r2SCAN+rVV10 predicts that PbReO₄Cl (Pmn2₁) has a formation energy of -1.71 eV atom⁻¹.